Computed values

crystal, space group, system, functional, remark, result
bare Cu(111) surface, -, "C atom (bonded to 3 H and C) of intact adsorbed EtOH, adsorbed at an areal density of 1.14/nm²", r²SCAN ΔSCF on r²SCAN+rVV10 geometries, not checked against measurements, "initial-state part of the C 1s shift (relative to C bonded to 3 H and C in gaseous EtOH, after adding the adsorbate-free surface's work function) 1.33 eV"
Ir, Fm-3m, "O migration by the interstitial mechanism, under 1 bar of O2, as if the solution stayed dilute and no compound formed", r²SCAN+rVV10 + harmonic transition-state theory on rescaled r²SCAN geometries and vibrations, the same calculation in r2SCAN missed its lab check on diffusivities, "log10 P (permeability in atoms/m/s, T = 100 °C) -46.5; log10 P (permeability in atoms/m/s, T = 400 °C) -17.8; log10 P (permeability in atoms/m/s, T = 800 °C) -4.4"
isolated neutral Li–Ca atom pair, -, "lowest state found, φ defined by V(r) = (Z_1Z_2e²/4πε_0r)φ(r)", scalar-relativistic r²SCAN, not checked against measurements, φ(r = 0.3 Å) 0.233; φ(r = 0.35 Å) 0.190; φ(r = 0.4 Å) 0.156; φ(r = 0.45 Å) 0.130; φ(r = 0.5 Å) 0.110; φ(r = 0.6 Å) 0.0821
"an As dangling bond (backed by one Al, one Ga and one In) near the interface of Al2O3 on As-terminated In0.5Ga0.5As(001)", -, "1.0 Å into the In0.5Ga0.5As from interface 2, the lower As-terminated (001) face of In0.5Ga0.5As against Al2O3, total charge 0, reaction: As-H + HF → As-F + H2", HSE, "one path at one site in one model; an end point may not be fully relaxed; more than one step, with one saddle converged; not checked against measurements", saddle-point energy measured from the neutral passivated site and a gas-phase HF molecule at infinite separation 1.17 eV